Task: estimate the r2SCAN on r2SCAN+rVV10 geometries result for the 10-cation-layer free-standing (110) slab of NaCl-type GaN (Fm-3m) (2×2 slab, coverage of 5 H2O per 50 Å² on each face) (remark: the same calculation in r2SCAN+rVV10 missed its lab check).
Answer: surface formation energy (mean of both faces, relative to the crystal and free H2O at 0 K) -2.48 J/m^2

Q: What does one-shot HSE06 on r2SCAN+rVV10 orbitals and geometries give for a free-standing (111) film of 5 cation layers cut from non-polar orthorhombic (Pbcn) HfO2 (indexed on a 4.9 × 5.7 × 5.2 Å cell, with 2 H2O taken up on each face per 48 Å² cell) (remark: the same calculation in r2SCAN+rVV10 missed its lab check; it may have no barrier to the lower form; only metastable)?
A: The surface formation energy (mean of both faces, relative to the crystal and free H2O at 0 K) is 0.25 J/m^2.

Q: What does LDA on r2SCAN+rVV10 geometries give for a vacuum-separated Hf0.5Zr0.5O2 (100) slab containing 6 cation planes and constructed from the nonpolar orthorhombic structure (space group Pbcn) (cations ordered in alternating Hf and Zr planes, 1 HF added to each face of the 30 Å² surface cell, Miller indices for a 4.9 × 5.7 × 5.2 Å cell) (remark: not checked against measurements)?
A: The surface formation energy (mean of both faces, relative to the crystal and free HF at 0 K) is 0.60 J/m^2, the relative energy (references: bulk monoclinic P21/c and free HF, 0 K) is 380.7 meV per cation and the total energy of the corresponding bulk phase relative to the bulk m-phase (P21/c) is 194.4 meV per cation.

Q: What does one-shot HSE06 on r2SCAN+rVV10 orbitals and geometries give for a free-standing rutile (P42/mnm) GeO2(110) slab with 4 cation layers (2×1 slab, coverage of 2 HCl per 36 Å² on each face) (remark: not checked against measurements)?
A: The surface formation energy (mean of both faces, relative to the crystal and free HCl at 0 K) is 0.14 J/m^2, the ΔE vs. bulk rutile (P42/mnm) + free HCl at 0 K is 40.5 meV per cation and the energy of adsorption on the initially bare film, per HCl (negative when energetically favoured) is -0.986 eV.

Task: estimate the LDA on r2SCAN+rVV10 geometries result for a free-standing (001) slab of antipolar orthorhombic (Pbca) ZrO2 with 6 cation layers (orientation referred to a 10.1 Å × 5.3 Å × 5.1 Å cell, in-plane strain εxx = εyy = -1.5%, uncovered faces) (remark: not checked against measurements; it may have no barrier to the lower form; only metastable).
Answer: surface formation energy (mean of both faces, relative to the equally strained crystal) 1.96 J/m^2, total energy minus that of the strain-free bulk P21/c structure 546.2 meV per cation and abs. face-to-face vacuum-level offset 0.00 eV

Task: estimate the r2SCAN on r2SCAN+rVV10 geometries result for a free-standing (100) film of 6 cation layers cut from rutile (P42/mnm) SnO2 (2×1 cell, with 1 × (O added as a peroxide) on each face per 30 Å² cell) (remark: not checked against measurements).
Answer: surface formation energy (mean of both faces, relative to the crystal and free O2 at 0 K) 2.09 J/m^2, ΔE vs. bulk rutile (P42/mnm) + free O2 at 0 K 661.7 meV per cation, adsorption energy per O atom as peroxide, relative to the bare film and O2 (negative if favorable) 1.215 eV and abs. face-to-face vacuum-level offset 0.02 eV

Q: What does PBEsol on r2SCAN+rVV10 geometries give for a substrate-free cubic CeO2 film (Fm-3m fluorite phase, (100) orientation, 6 cation layers) (2 F in place of one O, substitution density 1 per 29 Å² on each surface) (remark: not checked against measurements)?
A: The surface formation energy (mean of both faces, relative to the crystal and free HF and H2O at 0 K) is 0.27 J/m^2, the energy relative to the bulk cubic (fluorite, Fm-3m) phase and free HF and H2O at 0 K is 83.3 meV per cation, the reaction energy relative to the bare film per O replaced by 2 F, consuming HF and releasing H2O (negative if favorable) is -2.512 eV and the abs. face-to-face vacuum-level offset is 0.01 eV.

Task: estimate the RPBE on rescaled PBEsol geometries result for the (221) surface of titanium nitride TiN (#225) (stepped surface vicinal to Ti-ended (111), unreconstructed, first excited edge termination in PBEsol at mid-range μ, 2-fold coordinated Ti as least-coordinated atom, 0.33 fewer N atoms per period than bulk and terraces) (remark: not checked against measurements).
Answer: surface formation energy (chemical potentials midway between the pure elements' limits) 3.40 J/m^2